PBEsol predicts that CoRuSc$_{2}$ [P4/mmm] (remark: doubtful) has an average band velocity magnitude at E$_{F}$ of 4.011 10⁵ m/s.

PBEsol predicts that Ca2RhAl [R3m] (remark: doubtful) has an average band velocity magnitude at E$_{F}$ of 4.224 10⁵ m/s.